Calculated properties

Crystal; System; Theory; Remark; Infrared intensity per cell for polarization perpendicular to the surface [km/mol]
(101) surface of α-cristobalite SiO2 with 4.9 Q³ silanols/nm²; "band of the bend of OH bonded to Hf and Zr (mixed with the Zr-O stretch of OH bonded to Hf and Zr; the 3rd highest in wavenumber of 3 such; one mode per cell) at the reacting site after the step Zr-O-H* + HfCl4 → Zr-O-HfCl3* + HCl (earlier: ZrCl4 binds at O-H and loses Cl as HCl, then H2O replaces the grafted group's Cl with OH, releasing HCl (three times)), simulation cell of 1.6 nm²"; GGA-PBEsol; "not checked against measurements; the product may have lower forms"; 69